Calculated properties

Within Boltzmann equation in r2SCAN, In₆S₇ in P2₁/m, no. 11 (temperature: 300) is found to have a r2SCAN BTE lattice thermal conductivity at room temperature, averaged over x, y and z of 0.67 W/mK, a smallest principal value of the lattice thermal conductivity tensor at room temperature from the Boltzmann transport equation with r²SCAN of 0.43 W/mK, a lattice thermal conductivity anisotropy ratio κ_max/κ_min at room temperature (BTE, r2SCAN) of 2.37, an average relative linewidth ⟨Γ/ω⟩ at room temperature from the r2SCAN phonon Boltzmann equation of 6.04 % and an off-diagonal fraction κOD/κL at room temperature (BTE, r2SCAN) of 41.68 %.
the Sc₂ZrN₃(105) surface in Immm, no. 71 was studied in PBEsol, where its work function Φ equals 2.16 eV.
Y₃Cu₂Ga in P2₁/m, no. 11 (no spin) was studied in r2SCAN, where its mean atomic volume equals 22.2 Å³ per atom.
Within r2SCAN+rVV10, the (100) surface of SnV4O12 in C2 is found to have an E_surf of 0.66 J m⁻².
CrCo₃As₄ in Pm, no. 6 was studied in r2SCAN+DMFT at 600 K with a fixed double counting, paramagnetic, with an assumed rate for phonons, where its ρ_DMFT(600 K) equals 133.1 μΩ-cm and its paramagnetic DMFT Seebeck coefficient at 600 K equals -10 μV/K.
Tc₂PdPt₈ in C2/m, no. 12 (element: Pt) was studied in PBEsol, harmonic, where its Pt RMS thermal displacement per Cartesian direction at 298 K from PBEsol equals 0.058 angstrom.
Within r2SCAN, the Sc₂ZrCo₉(112̄6) surface in R3̄m, no. 166 is found to have a work function Φ of 4.08 eV.
Within HSE06, Cu₂CdSiTeSe₃ in Cm, no. 8 is found to have a formation energy per atom of -0.46 eV atom⁻¹.
RbAlF₄ in Pmmn, no. 59 was studied in r2SCAN, where its formation energy per atom equals -3.65 eV atom⁻¹.
Within r2SCAN, tetragonal Cu₂CdGeSe₄ is found to have a D_calc of 5.65 g/cm3, a formation energy ΔEcp relative to the most competing phases of 3 meV atom⁻¹ and an E_coh of 3.27 eV atom⁻¹. Experimentally, it has a density of 5.707 g/cm³ (stannite, 300 K, X-ray).
Hg₂Mn₃O₈ in C2/m, no. 12 was studied in r2SCAN+U, where its bulk modulus B0 equals 145 GPa.
Sc4BSe3 in Cmmm was studied in linear response in r2SCAN, where its electron-phonon coupling constant equals 0.23.